First-principles data

PBEsol on HSE06 geometries predicts that Ge on Si's site next to interstitial Fe in diamond cubic Si [Fd-3m] (charge +1, spin 3/2, about Cs symmetry, nucleus: Si with 4 Si at 2.36 to 2.42 Å and 1 Fe at 2.71 Å, 2.71 Å from the atom with the most spin, mean of 2 alike) (remark: the isotropic part lacks core polarization) has an isotropic hyperfine interaction with the ²⁹Si nucleus of -4.27 MHz and an anisotropic ²⁹Si hyperfine constant b (A∥ = a + 2b) of -0.87 MHz. DD-PBE0 on HSE06 geometries predicts that the B_Si-C_i associate in 4H-carborundum (4H polytype, charge 0, spin 1/2, on the hexagonal site of Si, about Cs symmetry, nucleus: Si with 4 C at 1.87 to 1.94 Å, 2.94 Å from the atom with the most spin, mean of 2 alike) (remark: the isotropic part lacks core polarization) has an isotropic hyperfine interaction with the ²⁹Si nucleus of -84.9 MHz and an anisotropic ²⁹Si hyperfine constant b (A∥ = a + 2b) of -5.54 MHz.